{"compound": "single Mo atom on suspended single-layer GaSe with one V_Se in the top face", "system": "where it lands from above, in a periodic sheet of 63 atoms", "method": "r2SCAN+rVV10", "HOMO energy relative to the vacuum level on the atom's side [eV]": -5.46, "lowest unoccupied eigenvalue aligned to the electrostatic vacuum potential on the atom's side [eV]": -4.64}
{"compound": "one Nb atom on free-standing pristine monolayer InSe", "system": "where it lands, in a periodic sheet of 64 atoms", "method": "r2SCAN+rVV10", "HOMO energy relative to the vacuum level on the atom's side [eV]": -5.25, "lowest unoccupied eigenvalue aligned to the electrostatic vacuum potential on the atom's side [eV]": -4.55}
{"compound": "single Cd adatom on a free-standing h-BN monolayer containing a single B vacancy", "system": "where it lands, in a periodic sheet of 71 atoms", "method": "HSE06+rVV10 on r2SCAN+rVV10 geometries", "HOMO energy relative to the vacuum level on the atom's side [eV]": -5.52, "lowest unoccupied eigenvalue aligned to the electrostatic vacuum potential on the atom's side [eV]": -4.46}
{"compound": "single K atom on suspended h-BN monolayer with a tetravacancy centred on one N whose 6 edge atoms are each terminated by one H", "system": "where it lands, in a periodic sheet of 74 atoms", "method": "r2SCAN+rVV10", "HOMO energy relative to the vacuum level on the atom's side [eV]": -2.61, "lowest unoccupied eigenvalue aligned to the electrostatic vacuum potential on the atom's side [eV]": -1.75}
{"compound": "one Bi atom on free-standing monolayer 1H-MoS2 with one Mo vacancy", "system": "where it lands, in a periodic sheet of 80 atoms", "method": "HSE06+rVV10 on r2SCAN+rVV10 geometries", "HOMO energy relative to the vacuum level on the atom's side [eV]": -5.57, "lowest unoccupied eigenvalue aligned to the electrostatic vacuum potential on the atom's side [eV]": -4.55}
{"compound": "single Cd atom on freestanding pristine hexagonal bilayer SiO2", "system": "where it lands, in a periodic sheet of 84 atoms", "method": "r2SCAN+rVV10", "HOMO energy relative to the vacuum level on the atom's side [eV]": -5.71, "lowest unoccupied eigenvalue aligned to the electrostatic vacuum potential on the atom's side [eV]": -2.42}
{"compound": "one Au atom on free-standing monolayer 1H-MoS2 with two neighbouring S vacancies in the upper face", "system": "where it lands from above, in a periodic sheet of 79 atoms", "method": "r2SCAN+rVV10", "HOMO energy relative to the vacuum level on the atom's side [eV]": -5.19, "lowest unoccupied eigenvalue aligned to the electrostatic vacuum potential on the atom's side [eV]": -4.80}
{"compound": "Sb (single atom) / free-standing pristine 1L GaS", "system": "where it lands, in a periodic sheet of 64 atoms", "method": "r2SCAN+rVV10", "HOMO energy relative to the vacuum level on the atom's side [eV]": -5.61, "lowest unoccupied eigenvalue aligned to the electrostatic vacuum potential on the atom's side [eV]": -3.71}
{"compound": "one V atom on a free-standing 1H-WS2 monolayer with a top-bottom S vacancy pair at the closest possible separation", "system": "where it lands, in a periodic sheet of 79 atoms", "method": "HSE06+rVV10 on r2SCAN+rVV10 geometries", "HOMO energy relative to the vacuum level on the atom's side [eV]": -5.54, "lowest unoccupied eigenvalue aligned to the electrostatic vacuum potential on the atom's side [eV]": -3.86}
{"compound": "single Nb atom on freestanding pristine monolayer 1H-MoTe2", "system": "where it lands, in a periodic sheet of 63 atoms", "method": "HSE06+rVV10 on r2SCAN+rVV10 geometries", "HOMO energy relative to the vacuum level on the atom's side [eV]": -4.25, "lowest unoccupied eigenvalue aligned to the electrostatic vacuum potential on the atom's side [eV]": -3.49}
{"compound": "one Mo atom on suspended single-layer 1H-WSe2 with a vacancy cluster of one W plus three nearest-neighbour Se atoms, cut from the top face", "system": "where it lands from above, in a periodic sheet of 77 atoms", "method": "r2SCAN+rVV10", "HOMO energy relative to the vacuum level on the atom's side [eV]": -5.11, "lowest unoccupied eigenvalue aligned to the electrostatic vacuum potential on the atom's side [eV]": -4.53}
{"compound": "single Y atom on freestanding pristine hexagonal bilayer SiO2", "system": "where it lands, in a periodic sheet of 84 atoms", "method": "HSE06+rVV10 on r2SCAN+rVV10 geometries", "HOMO energy relative to the vacuum level on the atom's side [eV]": -2.49, "lowest unoccupied eigenvalue aligned to the electrostatic vacuum potential on the atom's side [eV]": -2.31}